Computed values

Formula & Symmetry & System & Theory & Remark & Vacuum work function [eV] \\
\hline
Sc2ZrNiAu2Al3 & - & (010) film, about 12 Å thick ({10-10} on the underlying hexagonal axes), with Cu for the outermost Au & HSE12s & - & 3.69 \\
Ga1 Hf4 N2 Sn1 & #187 & (11-20)-oriented surface, film thickness 4.8 Å & r2SCAN+SOC & - & 3.48 \\
Au1 Cu2 Hf3 Zn3 & #189 & (10-10)-oriented surface, film thickness 12.0 Å & optB88-vdW & - & 3.64 \\
KAgF5 & C2/m & (100) surface, 8.5 Å film & DFT (r2SCAN) & - & 8.91 \\
ordered PtS0.5Se1.5 & - & Se-site P (site 2 of 2) in a sheet, substituted fraction x = 1/12 & DFT (r2SCAN) & doubtful & 5.53 \\
Cu4 Mo1 & #139 & (110)-oriented surface, film thickness 5.4 Å & DFT (LDA) & - & 4.51 \\
Ge1 P1 & #166 & 2D slab, 4 layers thick & rVV10 & - & 5.01 \\
Ni4 Ru1 & #71 & (010)-oriented surface, film thickness 7.1 Å & DFT-PBEsol & - & 5.10 \\
Cr3 Ru1 & #123 & (110)-oriented surface, film thickness 8.0 Å & r2SCAN+rVV10 & doubtful: the run may have ended in a false, metastable or unconverged electronic or spin state & 4.53 \\
Bi1 Ca1 Cu1 & - & thin (110)-oriented layer, thickness ≈ 9 Å, Ba substituted for the outermost Ca & DFT-PBEsol & - & 2.19 \\
Mo1 Ta1 & #47 & (001)-oriented surface, film thickness 11.4 Å & BEEF-vdW & - & 4.90 \\
Mo1 Ta7 & #166 & (11-20)-oriented surface, film thickness 9.2 Å & hybrid DFT (HSE06) & - & 4.89 \\
Ir2 Pt1 & #63 & (010)-oriented surface, film thickness 11.6 Å & DFT (LDA) & - & 5.99 \\
La1 Ni1 Rh1 Sn2 & #129 & (100)-oriented surface, film thickness 8.8 Å & DFT-PBEsol & - & 4.10 \\
Pt5 W1 Zn4 & #123 & (110)-oriented surface, film thickness 5.9 Å & r2SCAN+rVV10 & - & 4.91 \\
Mo1 Ta1 W2 & #71 & (010)-oriented surface, film thickness 4.5 Å & DFT (LDA) & - & 4.52 \\
alpha-Sr2VO4 & #139 & (100)-oriented surface, film thickness 7.6 Å & DFT (r2SCAN) & - & 2.52 \\
Mo6 W1 & #139 & (001)-oriented surface, film thickness 11.0 Å & hybrid DFT (HSE06) & - & 3.64 \\
TiW2NbO8 & Cmm2 & (010) surface, 6.9 Å film & DFT-PBEsol & - & 4.94 \\
Cu1 Rh4 & #87 & (110)-oriented surface, film thickness 12.6 Å & DFT-PBEsol & - & 4.91 \\
C3 Ti3 V1 & #63 & (001)-oriented surface, film thickness 8.6 Å & DFT-PBEsol & - & 4.13 \\
CrIrGa2 & Fm-3m & (110) surface, 10.7 Å film & MS-B86bl & - & 4.65 \\
N2 Ta1 Y1 & #166 & (10-10)-oriented surface, film thickness 4.6 Å & BLYP & - & 2.75 \\
Al1 Ba1 Cu2 & - & thin (11-20)-oriented layer, ~13 Å thick, indexed on the ordered crystal's axes & DFT-PBEsol & - & 3.19 \\
B1 Fe2 Ni1 & #62 & (100)-oriented surface, film thickness 7.9 Å & DFT-PBEsol & - & 4.31 \\
Ir1 Ru3 & #187 & (11-20)-oriented surface, film thickness 4.0 Å & vdW-DF-cx & - & 4.38 \\
Ag2 Cu7 & #162 & (11-20)-oriented surface, film thickness 9.1 Å & r2SCAN+D3(BJ)-ATM & - & 4.49 \\
OsGa2 & Fddd & (001) surface, 6.5 Å film & TASK & - & 4.25 \\
In1 Sc1 Sr1 & - & thin (100)-oriented layer, about 7 Å thick, orientation given in the ordered crystal's axes, with magnesium in place of the outermost indium & DFT (LDA) & - & 3.13 \\
Al5 Cu1 Ru4 & #83 & (110)-oriented surface, film thickness 9.3 Å & r2SCAN+SOC & - & 4.31 \\
Ag1 In5 La6 & - & thin (010)-oriented layer, parent-cubic {110} orientation, thickness of about 8 Å, with replacement of the outermost indium by gallium & WC & - & 2.82 \\
Ti3GaO & Cmcm & (110) surface, 5.9 Å film & hybrid DFT (HSE06) & - & 3.55 \\